r²SCAN+U predicts that Ti2GeO3 [Pmc2_1, #26] has a heat of formation of -2.56 eV per atom.

PBEsol predicts that FeCo2Os [Cmcm] has a bulk modulus K of 293 GPa.

r²SCAN+rVV10 predicts that bismuth indium selenide (BiInSe2) [C2/m, #12] has an average volume per atom of 30.1 Å^3/atom.

PBEsol+DMFT at 600 K with a fixed double counting predicts that the Mn-Hg compound Mn5Hg [C2/m, #12] (double counting: fixed, bands: pbesol, kelvin: 600) has a proportion of states on the magnetic ions at the poorer edge of the DMFT band gap, defined as 0 if the gap is absent or set by a broad band of 0.00 % and a mean long-time local moment on manganese in dynamical mean-field theory of 3.53 μB.

r²SCAN+rVV10 gives bismuth gallium titanium sulfide (BiGaTiS5) [Pnma, #62] an average volume per atom of 22.7 Å^3/atom.

r2SCAN predicts that AlWO4 [C2/m] has a bulk modulus K of 266 GPa.

r2SCAN predicts that MgPd8Pt71 [P4/m] has an average volume per atom of 15.2 Å^3/atom.

r2SCAN gives Ir4Ge3 [I4/mmm] a volumetric mass density of 15.04 g/cc, a formation energy ΔEcp relative to the most competing phases of 390 meV/atom, a crystal binding energy relative to isolated atoms of 5.63 eV per atom and a density of states at the Fermi level of 0.68 per eV per atom.

PBEsol gives the Hf-Nb-Mn compound Hf6Nb2Mn11 [P-6m2, #187] an average volume per atom of 14.1 Å^3/atom.

r2SCAN gives yttrium niobium oxide (YNb2O6) [Pnma, #62] a heat of formation of -3.19 eV per atom.

r²SCAN+rVV10 predicts that CBi [P2_1, #4] has a net magnetization of 0.00 μB/atom.

r²SCAN+U+rVV10 predicts that CaCu2MnTc4O12 [Immm, #71] (remark: the magnetic order is undecided) has a maximum atomic magnetic moment μ_max of 4.09 μB, a saturation magnetisation μ_0M_s of 0.00 T and an energy gain of the FM state over the most stable alternative spin configuration of -189 meV per magnetic atom.

r²SCAN+rVV10 predicts that Ni2MoSe5 [P312] (remark: the magnetic order is undecided) has a maximum atomic magnetic moment μ_max of 0.80 μB, a saturation magnetisation μ_0M_s of 0.03 T and a Fermi-level spin polarization magnitude of 74 %.

r²SCAN+U predicts that aluminum molybdenum oxide (Al4Mo6O15) [R-3c, #167] has a heat of formation of -2.49 eV per atom.

r2SCAN predicts that the Ba-Mg-Cd-Bi compound Ba3Mg4Cd2Bi6 [C2/m, #12] has a bulk modulus K of 35 GPa.

r²SCAN+U+rVV10 gives AgFeO(SeO3) [Pbca] an average volume per atom of 12.2 Å^3/atom.

r²SCAN+U+rVV10 predicts that WOCl2 [C2/m, #12] has a volumetric mass density of 5.67 g/cc and a density of states at the Fermi level of 0.11 per eV per atom. In the lab, WOCl2 (monoclinic) shows a density of 5.92 g/cm³.

r2SCAN predicts that Mn8Si [Fmm2] has a volumetric mass density of 6.39 g/cc, a formation energy ΔEcp relative to the most competing phases of 52 meV/atom, a crystal binding energy relative to isolated atoms of 3.46 eV per atom and a density of states at the Fermi level of 0.65 per eV per atom.

G0W0 from r²SCAN (with r²SCAN's spin-orbit coupling added) predicts that Ag2CdSiS4 [Pmn21] has a theoretical min. direct gap (G0W0, incl. SOC) of 2.39 eV and a theoretical G₀W₀+SOC gap difference Eg(direct) − Eg(fundamental) of 0.00 eV.

the RPA on the bulk modulus (on r²SCAN's orbitals) predicts that zinc molybdenum nitride (ZnMoN2) [R3m, #160] has a RPA bulk modulus of 270 GPa.

r2SCAN predicts that copper niobium oxide (Cu2NbO3) [P1, #1] has a heat of formation of -1.78 eV per atom.

r²SCAN+U gives Mn2Fe8O5(PO4)5 [C2/c] a maximum atomic magnetic moment μ_max of 4.16 μB, a saturation magnetisation μ_0M_s of 0.00 T and an energy gain of the FM state over the most stable alternative spin configuration of -57 meV per magnetic atom.

r2SCAN predicts that the Ti-Mo compound Ti2Mo [I4/mmm, #139] has an average volume per atom of 16.5 Å^3/atom.

r²SCAN+U predicts that BaNi2SiO6 [C2/m, #12] has a volumetric mass density of 5.14 g/cc, a formation energy ΔEcp relative to the most competing phases of 63 meV/atom and a density of states at the Fermi level of 0.06 per eV per atom.

PBEsol predicts that tungsten nickel phosphide (WNiP) [P-62m, #189] has a heat of formation of -0.46 eV per atom.

r²SCAN+U gives strontium iron osmium oxide (SrFe5OsO11) [Pnma, #62] a maximum atomic magnetic moment μ_max of 3.93 μB and a saturation magnetisation μ_0M_s of 0.71 T.

r²SCAN+rVV10 predicts that a (110)-oriented surface of Ag2CuAsS4 [I-42m, #121] (remark: may be polar) has a surface formation energy of 0.46 J/m².

r2SCAN predicts that LiAgFeNbO5 [Cmc21] has a modulus of rigidity of 28 GPa and an E of 79 GPa.

HSE06 predicts that rubidium lithium gallium telluride (RbLiGa2Te4) [P3_1, #144] has an average volume per atom of 33.8 Å^3/atom.

r2SCAN predicts that barium ruthenium oxide (Ba2RuO6) [C2/m, #12] (remark: the magnetic order is undecided) has a maximum atomic magnetic moment μ_max of 1.05 μB, a saturation magnetisation μ_0M_s of 0.23 T, a Fermi-level spin polarization magnitude of 46 % and an energy gain of the FM state over the most stable alternative spin configuration of 2 meV per magnetic atom.

r²SCAN+rVV10 predicts that lanthanum niobium selenide (LaNbSe4) [P2, #3] has a heat of formation of -1.36 eV per atom.

r²SCAN+rVV10 predicts that FeInIrS5 [C2/m] has a volumetric mass density of 5.61 g/cc, a formation energy ΔEcp relative to the most competing phases of 81 meV/atom, a crystal binding energy relative to isolated atoms of 4.35 eV per atom and a density of states at the Fermi level of 0.16 per eV per atom.